First-principles data

OsHfP (No. 189) / LAK (remark: not checked against measurements; the lattice has imaginary phonons at 295 K in one or more functionals) / ballistic conductance per unit area across the (0001) plane: 0.682 ×10¹⁵ S/m² / ballistic conductance per unit area across the (10-10) plane: 0.296 ×10¹⁵ S/m² / ballistic conductance per unit area across the (11-20) plane: 0.294 ×10¹⁵ S/m² / ballistic conductance per unit area across the (10-11) plane: 0.594 ×10¹⁵ S/m² / ⟨G/A⟩ in the ballistic limit, averaged over all plane normals: 0.459 ×10¹⁵ S/m²